Simulation summary

MoTaC (#33), spin-paired calculation by r²SCAN -> ΔEf -0.42 eV/atom
Ga₂CoMn (#164) by r²SCAN -> ΔEf -0.22 eV/atom